Calculated properties

At the PET-MAD-S 1.6 (machine-learned potential) level, the (11-20) surface of PbSnSeTe [R3m] (8.7 Å film) shows a specific surface energy of 0.23 J m⁻².
At the GGA-PBEsol level, a (112̄0) slab of Hf₂PtNiSn₂ [R3m] (film thickness 4.4 Å) shows a specific surface energy of 1.84 J m⁻².
According to LDA, a (112̄0) slab of GaAlO₃ [R3c] (film thickness 9.7 Å) has a specific surface energy of 2.06 J m⁻².
At the GGA-PBEsol level, a (010) slab of Fe₃Co [Cmmm] (film thickness 8.1 Å) (remark: doubtful: it includes the strain energy of another functional's geometry) shows a specific surface energy of 2.70 J m⁻².
According to PBE+D3(BJ), a (110) slab of chalcopyrite CaGeN₂ (film thickness 5.7 Å) has a specific surface energy of 1.66 J m⁻².
At the PBE+D3+U level, a (101̄0) slab of wurtzite zinc monoxide (film thickness 8.4 Å) (remark: doubtful: it includes the strain energy of another functional's geometry) shows a specific surface energy of 1.22 J m⁻².
At the GGA-PBE level, the (100) surface of RuB2 [Pmmn] (8.5 Å film) (remark: doubtful: it includes the strain energy of another functional's geometry) shows a specific surface energy of 2.56 J m⁻².
At the GGA-PBE level, a (100) slab of AuCu [Pmmn] (film thickness 4.2 Å) (remark: doubtful: it includes the strain energy of another functional's geometry) shows a specific surface energy of 1.14 J m⁻².
According to GGA-PBEsol, a (010) slab of Zn₂NCl [Pna2₁] (film thickness 10.9 Å) has a specific surface energy of 0.77 J m⁻².
At the GGA-PBEsol level, a (110) slab of HfPtSi [Pnma] (film thickness 10.0 Å) shows a specific surface energy of 2.42 J m⁻².
According to WC, a (110) slab of ordered PbS₀.₅Se₀.₅ [P4/mmm] (film thickness 9.0 Å) (remark: doubtful: it includes the strain energy of another functional's geometry) has a specific surface energy of 0.31 J m⁻².
At the PET-OMat-S (machine-learned potential) level, a (001) slab of ordered In₀.₇₅Ga₀.₂₅Bi [I4̄2m] (film thickness 4.9 Å) shows a specific surface energy of 0.15 J m⁻².
According to LAK, a (010) slab of lithium metaborate (LiBO₂) [P2₁/c] (film thickness 10.9 Å) (remark: doubtful: it includes the strain energy of another functional's geometry) has a specific surface energy of 0.78 J m⁻².
At the PET-OMAD-S (machine-learned potential) level, a (100) slab of BaAl₄ [I4/mmm] (film thickness 13.6 Å) shows a specific surface energy of 0.78 J m⁻².
At the PET-OMat-S (machine-learned potential) level, a (110) slab of Ti₂PtAu [P4/mmm] (film thickness 4.0 Å) shows a specific surface energy of 1.67 J m⁻².
At the GGA-PBE level, a (001) slab of osbornite (titanium(III) nitride) (film thickness 10.6 Å) shows a specific surface energy of 1.26 J m⁻².